compound; system; method; remark; result
the reaction HCOOH* → HCO* + OH* on Ir(211) precovered with 1.8 CH2CHCH2 per nm²; 1.09 nm² cell; harmonic transition-state theory on r2SCAN+rVV10//rev-vdW-DF2; "the same calculation in rev-vdW-DF2 missed its lab check on clean surfaces' barriers; any barrier to entering the layer is left out"; log10 of the reaction probability per collision from the gas (300 °C, if the layer doesn't block it) 0.0
reaction Ru(hfac)2(CO)2* → Ru(CF3C(O)CC(CF3)O)(hfac)(CO)2* + H* on Ru(0001) precovered with 3.8 CO per nm²; 1.59 nm² cell, hfac: hexafluoroacetylacetonate; harmonic transition-state theory on optB88-vdW//rev-vdW-DF2; "the same calculation in rev-vdW-DF2 missed its lab check on clean surfaces' barriers; the barrier may be too high, as the path starts above the reactants' lowest state; any barrier to entering the layer is left out; may be too fast, as any rise to the separated fragments isn't counted"; log10 of the reaction probability per collision from the gas (300 °C, if the layer doesn't block it) 0.0
reaction Mo((CH3)3CN)2(N(CH3)2)2* → Mo((CH3)3CN)2(N(CH3)2)* + N(CH3)2* on Si-terminated tetragonal MoSi2(112) precovered with 19.4 Mo per nm²; 1.65 nm² cell; harmonic transition-state theory on optB88-vdW//rev-vdW-DF2; "the same calculation in rev-vdW-DF2 missed its lab check on clean surfaces' barriers; no saddle, as the path falls straight to the products; may be too fast, as any rise to the separated fragments isn't counted"; log10 of the reaction probability per collision from the gas (300 °C) 0.0
the reaction Al(CH3)3* → Al(CH3)2* + CH3* on Rh(111) precovered with 1.3 hfac per nm²; 1.57 nm² cell, hfac: hexafluoroacetylacetonate; harmonic transition-state theory on r2SCAN+rVV10//rev-vdW-DF2; "the same calculation in rev-vdW-DF2 missed its lab check on clean surfaces' barriers; the slab's lower magnetic state isn't used; may be too fast, as any rise to the separated fragments isn't counted"; log10 of the reaction probability per collision from the gas (300 °C, if the layer doesn't block it) 0.0